According to r2SCAN, Zn<sub>3</sub>Sb<sub>4</sub>O<sub>6</sub>F<sub>6</sub> (I-43m, no. 217) has an E<sub>form</sub> of -1.98 eV per atom.